First-principles data

r²SCAN run on rhombohedral YOF (space group R3̄m), tantalum dopant on an yttrium site (remark: the spin is unsure) finished: Ta local moment for q = -3 (PAW sphere) = 0.65 μB